Formula  Symmetry  Case  Theory  Remark  Result
diamond cubic Si  Fd-3m  interstitial As, charge 0, spin 1/2, about Cs symmetry, nucleus: Si with 1 As at 2.27 Å and 3 Si at 2.31 to 2.36 Å, 2.27 Å from the atom with the most spin  hybrid DFT (HSE06)  the isotropic part lacks core polarization  isotropic ²⁹Si hyperfine coupling a 13.6 MHz; axial ²⁹Si hyperfine coupling b (A∥ = a + 2b) 0.83 MHz
polar Pca2₁ phase of ZrO₂ with 3.12 cat.% Ba and compensating vacancies on 1.56% of O sites  -  (111) film at +1% biaxial strain, one quasi-random Zr31BaO63 cell  DFT (LDA)  not checked against measurements  lattice constant a 5.254 Å; lattice constant b 5.038 Å; lattice constant c 5.069 Å
gas-phase dissociative electron attachment e⁻ + ZnCl(OEt) → ZnCl + OEt⁻  -  -  ωB97M-V//ωB97X-D3(BJ)  not checked against measurements  thermochemical threshold energy at 0 K 1.91 eV
wurtzite beryllium oxide  -  silicon replacing beryllium (Si_Be), neutral  r²SCAN + T-matrix  not checked against measurements  resonant phonon-scattering frequency 3.2 THz
fragmentation of adsorbed CHOH into CH and OH adspecies on Si-terminated Mo₅Si₃(110)  -  -  optB88-vdW//rev-vdW-DF2  not checked against measurements  reaction energy (each species adsorbed separately) -1.51 eV
bare a-HfO₂  -  etch step SOCl2(g) → Cl (on 1 Hf) + SOCl (on 1 Hf and 1 O) (SOCl2 breaking its S-Cl bond), 1.19 nm² cell  ωB97M-V//r²SCAN+rVV10  not checked against measurements; one patch of a glass that a learned potential made  adsorption energy before reaction (negative if bound) -1.44 eV; reaction energy (from the separated reactants to the product) -3.16 eV
Zn(ads) on W(110)  -  -  RPBE//rev-vdW-DF2  the same calculation in rev-vdW-DF2 missed its lab check  adsorption energy (negative if bound) -1.15 eV; formation energy (against Zn(s)) -0.42 eV
m-ZrO₂ (1̄21) twin boundary  -  -  DFT-PBEsol  not checked against measurements; a lower structure may exist  grain boundary energy 1.486 J/m²